Simulation summary

At the GGA-PBEsol level, the TaCu (112̄0) surface in No. 166 (8.3 Å film) (remark: doubtful) shows an electronic density of states near the Fermi level (within about 0.2 eV) of 0.865 states/eV per atom. According to GGA-PBEsol, Ti₄NbRu₅ in No. 83 (remark: doubtful) has an electronic density of states near the Fermi level (within about 0.2 eV) of 0.346 states/eV per atom. At the PBE+SOC level, the B1 lanthanum monoselenide (0 0 1) surface (18.3 Å film) shows an electronic density of states near the Fermi level (within about 0.2 eV) of 0.590 states/eV per atom. According to GGA-PBE, C49 TiSi2 in Cmcm has an electronic density of states near the Fermi level (within about 0.2 eV) of 0.262 states/eV per atom. At the BLYP level, the RuIr (112̄0) surface in No. 187 (4.1 Å film) shows an electronic density of states near the Fermi level (within about 0.2 eV) of 1.797 states/eV per atom. At the GGA-PBE level, CaZrSb₂ in No. 166 shows an electronic density of states near the Fermi level (within about 0.2 eV) of 0.248 states/eV per atom and an average Fermi velocity of 5.829 10⁵ m/s. At the GGA-PBEsol level, the L10 CuNi (1 1 0) surface (8.7 Å film) (remark: doubtful) shows an electronic density of states near the Fermi level (within about 0.2 eV) of 1.480 states/eV per atom. According to r2SCAN+D3(BJ), HfTaSSe₃ in No. 8 has an electronic density of states near the Fermi level (within about 0.2 eV) of 0.324 states/eV per atom. According to optB86b-vdW, a nanosheet of 1T-titanium(IV) selenide (1 layer) has an electronic density of states near the Fermi level (within about 0.2 eV) of 0.306 states/eV per atom. According to r²SCAN, B1 scandium monosulphide has an electronic density of states near the Fermi level (within about 0.2 eV) of 0.491 states/eV per atom and an average Fermi velocity of 7.785 10⁵ m/s. At the r2SCAN+SOC level, the ordered Hf₀.₅Ti₀.₅N (0 0 1) surface in No. 59 (12.5 Å film) shows an electronic density of states near the Fermi level (within about 0.2 eV) of 0.527 states/eV per atom. According to GGA-PBEsol, the alpha-elemental gallium (0 0 1) surface (13.4 Å film) (remark: doubtful) has an electronic density of states near the Fermi level (within about 0.2 eV) of 0.218 states/eV per atom. According to PW91, TaMo₅ in No. 65 has an electronic density of states near the Fermi level (within about 0.2 eV) of 0.541 states/eV per atom. At the GGA-PBEsol level, rutile vanadium(IV) oxide (remark: doubtful) shows an electronic density of states near the Fermi level (within about 0.2 eV) of 0.808 states/eV per atom. At the GGA-PBE level, the (010) surface of HfZrN in Cmmm (15.4 Å film) shows an electronic density of states near the Fermi level (within about 0.2 eV) of 0.652 states/eV per atom. At the LDA level, the Mg₂Ni (1 0 1) surface in No. 140 (5.9 Å film) (remark: doubtful) shows an electronic density of states near the Fermi level (within about 0.2 eV) of 0.552 states/eV per atom. According to LDA, a sheet of ZrTe2 in P-3m1 (4 layers) has an electronic density of states near the Fermi level (within about 0.2 eV) of 0.344 states/eV per atom. According to LDA, cubic zirconium mononitride has an electronic density of states near the Fermi level (within about 0.2 eV) of 0.336 states/eV per atom and an average Fermi velocity of 10.16 10⁵ m/s. At the GGA-PBE level, the bcc elemental iron (0 0 1) surface in No. 229 (5.7 Å film) shows an electronic density of states near the Fermi level (within about 0.2 eV) of 1.355 states/eV per atom, a near-E_F spin polarization of -67.70 % and a max. atomic spin moment m_s of 2.917 μ_B. At the GGA-PBE level, the L12 Pd₃Fe (1 1 1) surface (11.2 Å film) shows an electronic density of states near the Fermi level (within about 0.2 eV) of 0.960 states/eV per atom, a near-E_F spin polarization of -52.82 % and a max. atomic spin moment m_s of 3.301 μ_B. According to LDA, the CsMn₂P₂ (1 0 1) surface in No. 139 (7.4 Å film) has an electronic density of states near the Fermi level (within about 0.2 eV) of 0.505 states/eV per atom, a near-E_F spin polarization of -42.86 % and a max. atomic spin moment m_s of 3.375 μ_B. At the vdW-DF level, yttrium monobromide in No. 164 shows an electronic density of states near the Fermi level (within about 0.2 eV) of 1.431 states/eV per atom and an average Fermi velocity of 1.917 10⁵ m/s. At the PBE+D3 level, alpha-stannous oxide shows an electronic density of states near the Fermi level (within about 0.2 eV) of 0.040 states/eV per atom. At the LDA level, a thin (101)-oriented layer of Th₂Cu (about 9 Å thick) shows an electronic density of states near the Fermi level (within about 0.2 eV) of 1.367 states/eV per atom. At the PBEsol+D3 level, the AuCuSb₂ (101̄0) surface in No. 164 (11.1 Å film) (remark: doubtful) shows an electronic density of states near the Fermi level (within about 0.2 eV) of 0.311 states/eV per atom. According to PBEsol+SOC, the (100) surface of IrPtGe2 in Pmn21 (3.7 Å film) has an electronic density of states near the Fermi level (within about 0.2 eV) of 0.684 states/eV per atom. According to GGA-PBEsol, a thin (110)-oriented layer of indium(II) telluride (about 11 Å thick, with Ge for the outermost In) (remark: doubtful) has an electronic density of states near the Fermi level (within about 0.2 eV) of 0.419 states/eV per atom. According to optB86b-vdW, the HfMo (0 1 0) surface in No. 65 (9.8 Å film) has an electronic density of states near the Fermi level (within about 0.2 eV) of 1.136 states/eV per atom. According to GGA-PBE, a thin (001)-oriented layer of NaHg (about 8 Å thick) has an electronic density of states near the Fermi level (within about 0.2 eV) of 0.449 states/eV per atom. At the revPBE level, the ZrGa2-type TiAl₂ (0 1 0) surface (18.2 Å film) shows an electronic density of states near the Fermi level (within about 0.2 eV) of 0.459 states/eV per atom. According to LDA, FeOCl in Pmmn (remark: not the ground state) has an electronic density of states near the Fermi level (within about 0.2 eV) of 1.234 states/eV per atom, a near-E_F spin polarization of -45.70 % and a max. atomic spin moment m_s of 3.073 μ_B. According to GGA-PBEsol, TiMoN₂ in No. 164 has an electronic density of states near the Fermi level (within about 0.2 eV) of 0.269 states/eV per atom and an average Fermi velocity of 3.664 10⁵ m/s.